Formula; Space group; Case; Functional; Remark; Static dielectric constant; measured
MgGaAlSeS₂Te; P1, no. 1; -; r²SCAN; -; 8.3; -
magnesium orthotitanate (Mg₂TiO₄); P-3m1, no. 164; +1.5% shear strain between [1-100] and [0001]; r²SCAN; -; 9.5; unstrained Mg2TiO4 (Fd-3m): static permittivity 14 (ceramic)
lithium peroxide (LiO); P-6m2, no. 187; -; r²SCAN; -; 9.4; -
Ga₄AlBN₆; R3, no. 146; -2% uniaxial strain along [0001]; PBEsol; -; 10.3; -
CsK₂InCl₆; R-3, no. 148; -; PBEsol; -; 5.7; -
Cs₂K₂ZnBi₂; R-3m, no. 166; -; PBEsol; doubtful; 9.6; -
ScAl₅N₆; P31m, no. 157; -; PBEsol; -; 10.0; -
KRbSe; F-43m, no. 216; -; PBEsol; -; 6.2; -